Task: estimate the PET-OMat-S (machine-learned potential) result for a sheet of Li3Ga2FeS6 (remark: not the ground state).
Answer: average in-plane Young's modulus Y2D 32.90 N/m